First-principles data

Crystal	System	Method	Remark	Result
clean TiC (100) facet	reaction HfCp(NMe2)3 → C11H22HfN3* + H* (by C-H scission; HfCp(NMe2)3 = (cyclopentadienyl)tris(dimethylamido)hafnium), 1.21 nm² cell, gas at 10 Pa	transition-state theory on r2SCAN+rVV10	this method missed its lab check on sticking probabilities; with estimated vibrations	log10 of the prefactor of the reaction from the adsorbed state in s⁻¹ at 250 °C 12.8; decadic logarithm of the rate coefficient in s⁻¹ for reaction out of the adsorbed state at 250 °C 2.0
clean W(110)	reaction Mo(cht)(CO)3 → C10H7MoO3* + H* (by C-H scission; Mo(cht)(CO)3 = tricarbonyl(cycloheptatriene)molybdenum) at a full inhibitor layer of butanal (bound by butanal → C4H7O* + ½ H2; 4.0 per nm²), 1.48 nm² cell, gas at 10 Pa	transition-state theory on r2SCAN+rVV10	not checked against measurements; with estimated vibrations	log10 of the prefactor of the reaction from the adsorbed state in s⁻¹ at 250 °C 9.4; decadic logarithm of the rate coefficient in s⁻¹ for reaction out of the adsorbed state at 250 °C -14.1
H-capped silicon (100)-(2×1) surface, one H on each atom of the dimers	reaction MoOCl4 → MoOCl3* + Cl* (opening one of the surface's Si-Si bonds), 1.18 nm² cell, gas at 10 Pa	transition-state theory on r2SCAN+rVV10	this method missed its lab check on sticking probabilities; a higher saddle may lie on the way; a spin crossing wasn't calculated; an electron probably moves on adsorption; an unconfirmed saddle; from a constrained structure, not a true saddle; its electronic state is in doubt; the path was followed in a higher electronic state	log10 of the prefactor of the reaction from the adsorbed state in s⁻¹ at 250 °C 13.1; decadic logarithm of the rate coefficient in s⁻¹ for reaction out of the adsorbed state at 250 °C 4.0
OH-covered m-HfO2(-111) (terminal hydroxyls: 2.3 nm⁻², bridging hydroxyls: 2.3 nm⁻²)	reaction Hf(NMe2)4 → Hf(NMe2)3* + NMe2* (Hf(NMe2)4 = tetrakis(dimethylamido)hafnium) at a full inhibitor layer of aniline (bound by aniline + OH* → C6H6N* + H2O; 4.6 per nm²), less one molecule per cell,, 1.31 nm² cell, gas at 10 Pa	transition-state theory on r2SCAN+rVV10	not checked against measurements; from a constrained structure, not a true saddle; with estimated vibrations	log10 of the prefactor of the reaction from the adsorbed state in s⁻¹ at 250 °C 6.5; decadic logarithm of the rate coefficient in s⁻¹ for reaction out of the adsorbed state at 250 °C -32.2
clean Ru(0001)	reaction Ru(tmm)(CO)3 → Ru(tmm)(CO)2* + CO* (Ru(tmm)(CO)3 = tricarbonyl(trimethylenemethane)ruthenium) at a full inhibitor layer of 1-hexene (bound by BuCHCH2 → C6H11* + ½ H2; 4.4 per nm²), less one molecule per cell,, 1.57 nm² cell, gas at 10 Pa	transition-state theory on r2SCAN+rVV10	not checked against measurements; from a constrained structure, not a true saddle; other bonds change too; the inhibitors move aside, over an unknown barrier; the top may be a constrained point on the way into the layer; the top may be too high; with estimated vibrations	log10 of the prefactor of the reaction from the adsorbed state in s⁻¹ at 250 °C 12.8; decadic logarithm of the rate coefficient in s⁻¹ for reaction out of the adsorbed state at 250 °C -0.8
a-SiO2 with an OH site density of 4.1 sites/nm²	reaction O-H* + Ru(EtCp)2 → O-Ru(EtCp)* + EtCpH (Ru(EtCp)2 = bis(ethylcyclopentadienyl)ruthenium) at a full inhibitor layer of octylphosphonic acid (bound by OctPO3H2 + OH* → PC8H18O3* + H2O; 4.1 per nm²), less one molecule per cell,, 1.45 nm² cell, gas at 10 Pa	transition-state theory on r2SCAN+rVV10	not checked against measurements; from a constrained structure, not a true saddle; one patch of a glass that a learned potential made; the reference layer relaxed to a lower form; the slab has a lower form; with estimated vibrations	log10 of the prefactor of the reaction from the adsorbed state in s⁻¹ at 250 °C 11.1; decadic logarithm of the rate coefficient in s⁻¹ for reaction out of the adsorbed state at 250 °C -21.0
clean Cu(110)	reaction Hf(NMe2)4 → Hf(NMe2)3* + NMe2* (Hf(NMe2)4 = tetrakis(dimethylamido)hafnium) at a full inhibitor layer of aniline (bound by aniline → C6H6N* + ½ H2; 3.7 per nm²), less one molecule per cell,, 1.08 nm² cell, gas at 10 Pa	transition-state theory on r2SCAN+rVV10	not checked against measurements; with estimated vibrations	log10 of the prefactor of the reaction from the adsorbed state in s⁻¹ at 250 °C 13.1; decadic logarithm of the rate coefficient in s⁻¹ for reaction out of the adsorbed state at 250 °C 2.7
clean Mo(110)	reaction Ru(cymene)(chd) → Ru(chd)* + cymene* (Ru(cymene)(chd) = (1,3-cyclohexadiene)(p-cymene)ruthenium), 1.12 nm² cell, gas at 10 Pa	transition-state theory on r2SCAN+rVV10	this method missed its lab check on sticking probabilities; a higher saddle may lie on the way; crowded by its periodic images; the adsorbed molecule has a nearly broken bond; with estimated vibrations	log10 of the prefactor of the reaction from the adsorbed state in s⁻¹ at 250 °C 12.8; decadic logarithm of the rate coefficient in s⁻¹ for reaction out of the adsorbed state at 250 °C -12.0
clean TiN (100) facet	reaction NiCp2 → Ni(C5H5)* + C5H5* (NiCp2 = bis(cyclopentadienyl)nickel) at a full inhibitor layer of butanethiol (bound by BuSH → C4H9S* + ½ H2; 5.6 per nm²), less one molecule per cell,, 1.78 nm² cell, gas at 10 Pa	transition-state theory on r2SCAN+rVV10	not checked against measurements; from a constrained structure, not a true saddle; the inhibitors move aside, over an unknown barrier; the reference layer relaxed to a lower form; with estimated vibrations	log10 of the prefactor of the reaction from the adsorbed state in s⁻¹ at 250 °C 12.9; decadic logarithm of the rate coefficient in s⁻¹ for reaction out of the adsorbed state at 250 °C -28.9
a-Si3N4 with 4.3 NH2/nm² and 4.3 NH/nm²	reaction [C7H5O2]* + Hf(NMe2)4 → NMe2* + [C7H5O2]Hf(NMe2)3 (Hf(NMe2)4 = tetrakis(dimethylamido)hafnium) at a full inhibitor layer of benzoic acid (bound by PhCOOH + NH2* → C7H5O2* + NH3; 4.3 per nm²), less one molecule per cell,, 1.16 nm² cell, gas at 10 Pa	transition-state theory on r2SCAN+rVV10	not checked against measurements; from a constrained structure, not a true saddle; its edge-sharing tetrahedra may be unusually reactive; one patch of a glass that a learned potential made; the slab has a lower form; with estimated vibrations	log10 of the prefactor of the reaction from the adsorbed state in s⁻¹ at 250 °C 8.6; decadic logarithm of the rate coefficient in s⁻¹ for reaction out of the adsorbed state at 250 °C -32.7
H-terminated Si0.5Ge0.5(100)-(2×1) (one H per dimer atom)	reaction Si-H* + MoCl5 → Si-MoCl4* + HCl, 1.22 nm² cell, gas at 10 Pa	transition-state theory on r2SCAN+rVV10	this method missed its lab check on sticking probabilities; one random arrangement of the alloy; with estimated vibrations	log10 of the prefactor of the reaction from the adsorbed state in s⁻¹ at 250 °C 12.5; decadic logarithm of the rate coefficient in s⁻¹ for reaction out of the adsorbed state at 250 °C 5.9
disordered RuO2 layer on Ru(0001), with 3.8 OH per nm² (a model of ruthenium's native oxide), carrying the product of O-H* + Ru(tmm)(CO)3 → O-Ru(CO)3(tmm·H)*	reaction Ru(CO)3(tmm·H)* + H2 → RuH(CO)3(tmm·H)* + H* (with that H on an atom that held the fragment), 1.57 nm² cell, gas at 10 Pa	transition-state theory on r2SCAN+rVV10	not checked against measurements; one patch of a glass that a learned potential made; the reference surface relaxed to a lower form; with estimated vibrations	log10 of the prefactor of the reaction from the adsorbed state in s⁻¹ at 250 °C 11.6; decadic logarithm of the rate coefficient in s⁻¹ for reaction out of the adsorbed state at 250 °C -1.3
unpassivated, adsorbate-free p(2x2) Ge(100) with asymmetric surface dimers	reaction Si2H6 → SiH3* + SiH3*, 1.28 nm² cell, gas at 10 Pa	transition-state theory on r2SCAN+rVV10	this method missed its lab check on sticking probabilities; a higher saddle may lie on the way; a lower path may exist; an unconfirmed saddle; with estimated vibrations	log10 of the prefactor of the reaction from the adsorbed state in s⁻¹ at 250 °C 11.4; decadic logarithm of the rate coefficient in s⁻¹ for reaction out of the adsorbed state at 250 °C 4.1
native oxide of Co metal (wurtzite CoO(0001) model, 5.7 bridging OH groups per nm²)	reaction Si(nPr)(OMe)3 → Si(nPr)(OMe)2* + OMe* (Si(nPr)(OMe)3 = trimethoxy(propyl)silane), 1.40 nm² cell, gas at 10 Pa	transition-state theory on r2SCAN+rVV10	this method missed its lab check on sticking probabilities; a higher saddle may lie on the way; a lower path may exist; includes a rearrangement of the surface; with estimated vibrations	log10 of the prefactor of the reaction from the adsorbed state in s⁻¹ at 250 °C 13.1; decadic logarithm of the rate coefficient in s⁻¹ for reaction out of the adsorbed state at 250 °C 7.0
hydroxylated wurtzite ZnO(0001), with 5.6 bridging OH per nm²	reaction MoO2Cl2 → MoO2Cl* + Cl* at a full inhibitor layer of aniline (bound by aniline + OH* → C6H6N* + H2O; 4.9 per nm²), less one molecule per cell,, 1.44 nm² cell, gas at 10 Pa	transition-state theory on r2SCAN+rVV10	not checked against measurements; from a constrained structure, not a true saddle; the polar slab has an unscreened field; the top may be a constrained point on the way into the layer; the top of the way in, as none of the reaction's own was located; with estimated vibrations	log10 of the prefactor of the reaction from the adsorbed state in s⁻¹ at 400 °C 14.4; decadic logarithm of the rate coefficient in s⁻¹ for reaction out of the adsorbed state at 400 °C 9.1
a-TiO2 with 4.1 OH nm⁻², bearing O-Ru(C5H5)* from O-H* + RuCp2 → O-Ru(C5H5)* + CpH	reaction Ru(C5H5)* + H2 → RuH* + CpH, 1.46 nm² cell, gas at 10 Pa	transition-state theory on r2SCAN+rVV10	not checked against measurements; a higher saddle may lie on the way; includes a rearrangement of the surface; one patch of a glass that a learned potential made; the adsorbed and transition states count from slightly different forms of the surface; the reference surface relaxed to a lower form; with estimated vibrations	log10 of the prefactor of the reaction from the adsorbed state in s⁻¹ at 250 °C 12.9; decadic logarithm of the rate coefficient in s⁻¹ for reaction out of the adsorbed state at 250 °C -0.1